Simulation summary

Crystal & Space group & System & Functional & Remark & Result \\
\hline
Sr₃Co₂O₆ & R-3c, rhombohedral & - & DFT-r2SCAN & - & shear elastic modulus 55 GPa; elastic modulus 146 GPa \\
Ag₈Cd₁₅PdAl₈O₃₂ & I-4, tetragonal & NM calculation & DFT-r2SCAN & - & density 6.34 g cm⁻³; cohesive energy of the solid 4.12 eV per atom \\
Sc₂CoCuSn₂ & P3m1, trigonal & - & DFT (LDA) & - & density 7.20 g cm⁻³; energy relative to the most stable decomposition products 43 meV atom⁻¹; electronic density of states at the Fermi level N(EF) 0.57 per eV per atom \\
HfZr₃ & P6₃/mmc, hexagonal & - & RPBE & −0.63 eV and −0.84 eV on other faces & DFT (RPBE) adsorption energy for H* -0.95 eV \\
Cs₈Sm₇ScGe₈Se₃₂ & P1, triclinic & - & HSEsol & - & volume per atom 30.6 Å³ per atom \\
Ti₆AuSb & Pm-3, cubic & (2 0 1) face & DFT-r2SCAN & - & surface energy σ 1.92 J/m2 \\
CdI2-type SiS₂ & P-3m1, trigonal & - & HSE06+D3 & - & calculated bandgap energy 2.23 eV \\
Cd4TeSe3 & I-42m & - & DFT-HSE06 & - & calculated bandgap energy 1.43 eV \\